crystal & symmetry & theory & energy of formation [eV/atom] \\
\hline
rhombohedral scandium sesquiselenide (Sc$_2$Se$_3$) & R$\bar{3}$m & PET-OMat-S+D3(BJ) (machine-learned potential) & -1.67 \\